Simulation summary

r²SCAN run on La2Co3RhPt6 (C2/m, no. 12) (remark: not the ground state) finished: density ρ = 13.53 g/cm3, mean nearest-neighbour (NN) spacing = 2.661 Å, a-axis lattice constant = 10.81 Å, lattice constant b = 8.636 Å, c-axis lattice parameter = 5.111 Å, conventional unit-cell parameter β = 117.3 degrees
GGA-PBEsol run on BaCoS2O8 (C2/m), neutral Co interstitial, 36-atom cell finished: calculated E_LUMO − E_HOMO = 0.000 eV
r²SCAN run on RbLi2InCl6 (R-3, no. 148), (11-20)-oriented surface, 9.6 Å thin film finished: calculated E_gap = 3.82 eV
r²SCAN run on Cr2Mn3Al (P4/mmm, no. 123), (110)-oriented surface, 5.9 Å thin film (remark: doubtful) finished: near-Fermi-level density of states (DOS, window half-width ≈ 0.2 eV) = 0.453 states/eV per atom, spin polarization near E_F = 8.19 %, largest local spin magnetic moment μ_spin = 3.685 Bohr magnetons
rev-vdW-DF2 run on ScLaSe3 (P21/m) finished: calculated E_gap = 0.83 eV
HSE run on GaAl4NAs4 (Cm, no. 8), V_N× defect, 50 atoms per supercell (remark: doubtful) finished: calculated largest E_g near the Fermi energy = 0.455 eV
HSE run on YSc4In3N8 (Pm), C substituting for N (site 5 of 8), 1 in 16 finished: calculated largest E_g near the Fermi energy = 1.754 eV, calculated E_LUMO − E_HOMO = 0.000 eV
HSEsol run on Ti2VAu (P42/mmc), Mn substituting for Ti, 1 in 16 (remark: doubtful: the cells may be in different spin or electronic states, so their differences needn't come from the stated change) finished: near-Fermi-level density of states (DOS, window half-width ≈ 0.4 eV) = 0.463 states/eV per atom, total magnetization of the cell = 7.95 Bohr magnetons